Within HSE06 on r2SCAN geometries, an O atom (bonded to 1 Ga and 3 Zn; 2.92 Å from the defect) at an O vacancy holding one H (charge +1; as H on metal; the missing O was bonded to 3 In and 1 Zn; nearest metals Zn at 1.8 Å, In at 2.2 Å, In at 2.3 Å, In at 2.5 Å and Zn at 3.0 Å) in amorphous InGaZnO4 (remark: such values missed their lab check; a learned potential made the glass; the sign means little, as η is near 1) is found to have a C_Q(¹⁷O) of -1.77 MHz.